{"formula": "amorphous indium gallium zinc oxide with an atomic ratio of In:Ga:Zn = 1:3:2", "case": "O atom (neighbours Ga at 1.85 Å (which has 4 O), Zn at 2.10 Å (4 O), In at 2.11 Å (5 O)), defect-free, quenched sample 2, 1 eV broadening, energy scale calibrated to ZnO's measured peak", "xc": "LAK with a full core hole on r2SCAN geometries", "remark": "not checked against measurements; a learned potential made the glass", "peak cross-section of the O K-edge absorption (1st of 2 peaks) [Mb]": 1.10, "peak cross-section of the O K-edge absorption (2nd of 2 peaks) [Mb]": 0.41}
{"formula": "a-Ga₂O₃", "case": "O atom (of a hydroxyl; neighbours Ga at 1.96 Å (which has 4 O), Ga at 2.15 Å (6 O), Ga at 2.25 Å (5 O); H at 0.979 Å; 0.98 Å from the defect) at interstitial H (charge +1; as a hydroxyl; nearest metals Ga at 2.5 Å, Ga at 2.7 Å, Ga at 2.8 Å, Ga at 2.8 Å and Ga at 2.8 Å), 1 eV broadening, energy scale calibrated to ZnO's measured peak", "xc": "r2SCAN with half a core hole", "remark": "not checked against measurements; a learned potential made the glass", "peak cross-section of the O K-edge absorption (1st of 5 peaks) [Mb]": 1.18, "peak cross-section of the O K-edge absorption (2nd of 5 peaks) [Mb]": 1.31, "peak cross-section of the O K-edge absorption (3rd of 5 peaks) [Mb]": 1.19, "peak cross-section of the O K-edge absorption (4th of 5 peaks) [Mb]": 1.17, "peak cross-section of the O K-edge absorption (5th of 5 peaks) [Mb]": 0.56}
{"formula": "a-InGaZnO₄ (cooling rate 3 K/ps)", "case": "O atom (neighbours Ga at 1.84 Å (which has 4 O), Zn at 1.94 Å (4 O), In at 2.14 Å (6 O); 3.08 Å from the defect) at an O vacancy (charge +2; the missing O was bonded to 1 Ga and 2 Zn; nearest metals Ga at 2.0 Å, Zn at 2.1 Å, Zn at 2.7 Å, Ga at 3.1 Å and Ga at 3.1 Å), 1 eV broadening, energy scale calibrated to ZnO's measured peak", "xc": "r2SCAN with half a core hole", "remark": "not checked against measurements; a learned potential made the glass; the structure isn't a minimum in HSE06; includes a lasting rearrangement of the glass", "peak cross-section of the O K-edge absorption (1st of 4 peaks) [Mb]": 1.11, "peak cross-section of the O K-edge absorption (2nd of 4 peaks) [Mb]": 0.93, "peak cross-section of the O K-edge absorption (3rd of 4 peaks) [Mb]": 0.61, "peak cross-section of the O K-edge absorption (4th of 4 peaks) [Mb]": 0.41}
{"formula": "a-In₂O₃", "case": "O atom (neighbours In at 2.06 Å (which has 6 O), In at 2.07 Å (5 O), In at 2.23 Å (6 O)), defect-free, quenched sample 4, 1 eV broadening, energy scale calibrated to ZnO's measured peak", "xc": "LAK with a full core hole on r2SCAN geometries", "remark": "not checked against measurements; a learned potential made the glass", "peak cross-section of the O K-edge absorption (1st of 2 peaks) [Mb]": 0.98, "peak cross-section of the O K-edge absorption (2nd of 2 peaks) [Mb]": 0.69}
{"formula": "amorphous indium gallium zinc oxide with an atomic ratio of In:Ga:Zn = 4:1:1", "case": "O atom (neighbours Ga at 1.90 Å (which has 6 O), Zn at 1.96 Å (5 O), In at 2.02 Å (5 O); 3.18 Å from the defect) at an O vacancy (charge +2; the missing O was bonded to 3 In and 1 Zn; nearest metals In at 2.4 Å, In at 2.6 Å, Zn at 2.6 Å, In at 2.7 Å and In at 3.3 Å), 1 eV broadening, energy scale calibrated to ZnO's measured peak", "xc": "LAK with a full core hole on r2SCAN geometries", "remark": "not checked against measurements; a learned potential made the glass", "peak cross-section of the O K-edge absorption (1st of 4 peaks) [Mb]": 1.02, "peak cross-section of the O K-edge absorption (2nd of 4 peaks) [Mb]": 0.55, "peak cross-section of the O K-edge absorption (3rd of 4 peaks) [Mb]": 0.67, "peak cross-section of the O K-edge absorption (4th of 4 peaks) [Mb]": 0.63}
{"formula": "amorphous indium gallium zinc oxide with an atomic ratio of In:Ga:Zn = 5:1:6", "case": "O atom (neighbours Zn at 1.96 Å (which has 4 O), Zn at 2.02 Å (4 O), In at 2.09 Å (4 O), Zn at 2.10 Å (4 O); 2.3 Å from the defect) at an O vacancy (charge 0; the missing O was bonded to 2 In and 2 Zn; nearest metals Zn at 2.1 Å, In at 2.3 Å, Zn at 2.3 Å, In at 2.5 Å and Zn at 2.9 Å), 1 eV broadening, energy scale calibrated to ZnO's measured peak", "xc": "r2SCAN with half a core hole", "remark": "not checked against measurements; a learned potential made the glass; it may ionize in a larger cell", "peak cross-section of the O K-edge absorption (1st of 3 peaks) [Mb]": 0.97, "peak cross-section of the O K-edge absorption (2nd of 3 peaks) [Mb]": 0.99, "peak cross-section of the O K-edge absorption (3rd of 3 peaks) [Mb]": 0.71}
{"formula": "a-InZnO (In:Zn = 1:1)", "case": "O atom (neighbours In at 2.08 Å (which has 5 O), In at 2.10 Å (5 O), In at 2.21 Å (6 O), In at 2.29 Å (5 O)), defect-free, quenched sample 3, 1 eV broadening, energy scale calibrated to ZnO's measured peak", "xc": "r2SCAN with half a core hole", "remark": "not checked against measurements; a learned potential made the glass", "peak cross-section of the O K-edge absorption (1st of 2 peaks) [Mb]": 1.21, "peak cross-section of the O K-edge absorption (2nd of 2 peaks) [Mb]": 0.84}
{"formula": "amorphous indium gallium zinc oxide with an atomic ratio of In:Ga:Zn = 3:1:1", "case": "O atom (neighbours Zn at 1.96 Å (which has 4 O), Zn at 2.01 Å (4 O), Zn at 2.03 Å (4 O), Zn at 2.05 Å (4 O)), defect-free, quenched sample 4, 1 eV broadening, energy scale calibrated to ZnO's measured peak", "xc": "r2SCAN with half a core hole", "remark": "not checked against measurements; a learned potential made the glass", "peak cross-section of the O K-edge absorption (1st of 2 peaks) [Mb]": 1.49, "peak cross-section of the O K-edge absorption (2nd of 2 peaks) [Mb]": 0.49}